DFT results

In experiments on SnS2 (P-3m1), the formation enthalpy is -167.4 kJ/mol (298 K). berndtite (SnS2) (space group P-3m1, No. 164) was studied in PBE+D3, where its formation energy equals -0.4 eV per atom. Within DFT (LDA), rhombohedral AlGaNSb (space group R3m, No. 160) is found to have a formation energy of -0.3 eV per atom. Within DFT-PBE, trigonal GaScAlN3 (space group P3m1, No. 156) is found to have a formation energy of -1.0 eV per atom. BaGa2Si2O8 (space group P-3) was studied in MS2 (remark: doubtful: it includes the strain energy of another functional's geometry), where its formation energy equals -2.5 eV per atom. Within revTPSS, trigonal SnGeSi2O8 (space group P3, No. 143) (remark: doubtful: it includes the strain energy of another functional's geometry) is found to have a formation energy of -2.1 eV per atom. Ta2CO (space group P-6m2) was studied in DFT-PBEsol, where its formation energy equals -1.3 eV per atom. Within SevenNet-0+D3(BJ) (machine-learned potential), rhombohedral Zn3Cd2Mg2O7 (space group R3m, No. 160) is found to have a formation energy of -1.7 eV per atom. alpha-IrNa2O3 was studied in DFT (LDA), where its formation energy equals -1.6 eV per atom. Within DFT-r2SCAN, cubic Ti2SrCaO6 (space group Fm-3m, No. 225) (remark: doubtful: it includes the strain energy of another functional's geometry) is found to have a formation energy of -3.5 eV per atom. Zr3Se5Te (space group P3m1) was studied in DFT (LDA) (remark: doubtful: it includes the strain energy of another functional's geometry), where its formation energy equals -1.3 eV per atom. Within DFT-PBE, orthorhombic Re3B (space group Cmcm, No. 63) is found to have a formation energy of -0.2 eV per atom. Within revPBE, LaTi2TaO8 (space group I-4m2) is found to have a formation energy of -3.0 eV per atom. Within DFT-PBEsol, tetragonal HfGeSi2O8 (space group I-4m2, No. 119) is found to have a formation energy of -2.5 eV per atom. Experimentally, HfSrO3 (monoclinic) has a formation enthalpy of -1827 kJ/mol. Within DFT (LDA), tetragonal HfSrO3 (space group I4/mcm, No. 140) (remark: doubtful: it includes the strain energy of another functional's geometry) is found to have a formation energy of -3.7 eV per atom. Within PBE+D3, SnGeS2Te2 (space group Pm) (remark: doubtful: this method may have relaxed the cell to another structure than the given one) is found to have a formation energy of -0.1 eV per atom. IrRuNi2Si4 (space group Pm) was studied in DFT-PBE, where its formation energy equals -0.5 eV per atom.